Computed values

1. solid Os(C17H29)(CO)2H (C17H29 has SMILES CC(C)c1c[c-](C(C)C)c(C(C)C)c1C(C)C), hypothetical molecular crystal isostructural with the Ru analogue, space group C2/c, 4 f.u. per primitive cell, ordered approximation to a disordered crystal: rev-vdW-DF2 ⟨Os–C⟩ 2.176 Å, shortest intermolecular d(O···H) 2.47 Å, minimum intermolecular H–H distance 2.24 Å, shortest intermolecular d(C···H) 2.90 Å